DFT results

crystal; symmetry; system; functional; result; measured
SrHgAl; Pnma, No. 62; spin-orbit: if heavy; the Boltzmann equation for a metal (on r²SCAN's electron-phonon coupling, with PBEsol's spin-orbit correction); "phonon-limited resistivity at 300 K 67.13 μΩ cm; phonon-limited resistivity at 300 K along the best direction in r2SCAN, with any correction for spin-orbit coupling 43.20 μΩ cm; ratio of the highest to the lowest resistivity by direction in r2SCAN, with any correction for spin-orbit coupling 2.93; mean free path of electrons at 300 K 4.0 nm; Drude lifetime of the electrons at 300 K in r2SCAN, with any correction for spin-orbit coupling 7.6 fs; resistivity at 300 K of a square wire 8 nm wide in r2SCAN, with any correction for spin-orbit coupling 56.1 μΩ cm"; -
Pt3Cu4Ag; Pmmm; spin-orbit: if heavy; the Boltzmann equation for a metal (on r²SCAN's electron-phonon coupling, with PBEsol's spin-orbit correction); "phonon-limited resistivity at 300 K 9.46 μΩ cm; phonon-limited resistivity at 300 K along the best direction in r2SCAN, with any correction for spin-orbit coupling 8.11 μΩ cm; ratio of the highest to the lowest resistivity by direction in r2SCAN, with any correction for spin-orbit coupling 1.29; mean free path of electrons at 300 K in r2SCAN, with any correction for spin-orbit coupling 13.3 nm; Drude lifetime of the electrons at 300 K in r2SCAN, with any correction for spin-orbit coupling 19.2 fs; resistivity at 300 K of a square wire 8 nm wide in r2SCAN, with any correction for spin-orbit coupling 18.6 μΩ cm"; -
ScTiN2; R-3m, No. 166; spin-orbit: if heavy; phonons alone in r²SCAN, at 300 K; "phonon-limited resistivity at 300 K 15.26 μΩ cm; mean free path of electrons at 300 K in r2SCAN, with any correction for spin-orbit coupling 6.8 nm"; -
Zr2Ni3; Cmcm, No. 63; spin-orbit: if heavy; phonons alone in r²SCAN, at 300 K; "phonon-limited resistivity at 300 K 50.07 μΩ cm; mean free path of electrons at 300 K in r2SCAN, with any correction for spin-orbit coupling 3.8 nm"; Zr2Ni3 (amorphous): resistivity = 175 μΩ cm
Nb3Mo2Ru; P-3m1, No. 164; spin-orbit: if heavy; phonons alone in r²SCAN, at 300 K; "phonon-limited resistivity at 300 K 10.16 μΩ cm; mean free path of electrons at 300 K in r2SCAN, with any correction for spin-orbit coupling 10.7 nm"; -
FeCo3Ge; R3m, No. 160; -; phonons alone in PBEsol, with the spins held in order, at 300 K; "phonon-limited resistivity at 300 K 8.78 μΩ cm; phonon-limited mean free path of electrons at 300 K 16.2 nm"; -
Fe5Ni4; I4/mmm, No. 139; -; phonons alone in PBEsol, with the spins held in order, at 300 K; "phonon-limited resistivity at 300 K 3.45 μΩ cm; phonon-limited mean free path of electrons at 300 K 40.2 nm"; -
Nb2VC2; R3m, No. 160; spin-orbit: if heavy; phonons alone in r²SCAN, at 300 K; "phonon-limited resistivity at 300 K 18.12 μΩ cm; mean free path of electrons at 300 K in r2SCAN, with any correction for spin-orbit coupling 6.9 nm"; -
ScZr4N4; C2/m; spin-orbit: if heavy; phonons alone in r²SCAN, at 300 K; "phonon-limited resistivity at 300 K 39.90 μΩ cm; mean free path of electrons at 300 K in r2SCAN, with any correction for spin-orbit coupling 4.3 nm"; -
Cu2Al3; P-3m1; spin-orbit: if heavy; phonons alone in r²SCAN, at 300 K; "phonon-limited resistivity at 300 K 6.58 μΩ cm; mean free path of electrons at 300 K in r2SCAN, with any correction for spin-orbit coupling 22.4 nm"; -
ScZrAs2; R-3m, No. 166; spin-orbit: if heavy; phonons alone in r²SCAN, at 300 K; "phonon-limited resistivity at 300 K 24.54 μΩ cm; mean free path of electrons at 300 K in r2SCAN, with any correction for spin-orbit coupling 5.9 nm"; -
Sc5OsZn4; R-3m, No. 166; spin-orbit: if heavy; the Boltzmann equation for a metal (on r²SCAN's electron-phonon coupling, with PBEsol's spin-orbit correction); "phonon-limited resistivity at 300 K 29.42 μΩ cm; phonon-limited resistivity at 300 K along the best direction in r2SCAN, with any correction for spin-orbit coupling 28.57 μΩ cm; ratio of the highest to the lowest resistivity by direction in r2SCAN, with any correction for spin-orbit coupling 1.09; mean free path of electrons at 300 K 5.6 nm; Drude lifetime of the electrons at 300 K in r2SCAN, with any correction for spin-orbit coupling 12.7 fs; resistivity at 300 K of a square wire 8 nm wide in r2SCAN, with any correction for spin-orbit coupling 48.8 μΩ cm"; -